trigonal CoLiRb₂H₆ in P3̄m1
functional: DFT (r2SCAN)
electron DOS effective mass: 3.3 mₑ
CB effective density of states at 300 K: 1.5e+20 cm⁻³
energy of the next conduction band above the lowest one: 0.26 eV
effective hole mass for density of states calculations: 48 mₑ
effective valence band density of states (300 K): 8.3e+21 cm⁻³
energy separation ΔE to the next valence band: 0.00 eV

triclinic C₁₁H₁₅ClN₄O₂ in P1̄
functional: r²SCAN+rVV10
electron DOS effective mass: 5.7 mₑ
CB effective density of states at 300 K: 3.4e+20 cm⁻³
energy of the next conduction band above the lowest one: 0.15 eV
hole mass: 5.4 mₑ
effective hole mass for density of states calculations: 4.8 mₑ
effective valence band density of states (300 K): 2.6e+20 cm⁻³

orthorhombic HfSrF₆ in Cmme
functional: DFT (r2SCAN)
electron DOS effective mass: 9.8 mₑ
CB effective density of states at 300 K: 7.7e+20 cm⁻³
energy of the next conduction band above the lowest one: 0.08 eV
hole mass: 3.9 mₑ
effective hole mass for density of states calculations: 4.5 mₑ
effective valence band density of states (300 K): 2.4e+20 cm⁻³

Na2Sc2RhO6 in C2/m
functional: DFT (r2SCAN)
electron DOS effective mass: 6.0 mₑ
CB effective density of states at 300 K: 3.7e+20 cm⁻³
energy separation to the next conduction band of the same spin: 2.16 eV
hole mass: 5.1 mₑ
effective hole mass for density of states calculations: 4.9 mₑ
effective valence band density of states (300 K): 2.7e+20 cm⁻³